First-principles data

## HfZrO4 in Pc, Mg on Hf's site next to interstitial H, polar orthorhombic phase, Hf and Zr in alternate (001) planes, charge 0, spin 1/2, about C1 symmetry, nucleus: Zr with 7 O at 2.02 to 2.28 Å, 2.27 Å from the atom with the most spin
PBEsol on HSE06 geometries results
remark: this charge is never the stable one; the isotropic part lacks core polarization
axial hyperfine parameter b of ⁹¹Zr (defined by A∥ = a + 2b): 0.33 MHz